First-principles data

Crystal  Space group  Theory  Remark  Position of the strongest Raman peak above 50 cm⁻¹ [1/cm]
BaZrN$_2$  No. 129  r²SCAN  with a line 80% as strong at 576 cm⁻¹  713
Rb2Sn(OH)6  R-3  r2SCAN+rVV10  with a line 85% as strong at 525 cm⁻¹  3498
Ba$_4$HfO$_6$  No. 167  r²SCAN  with a line 92% as strong at 112 cm⁻¹  78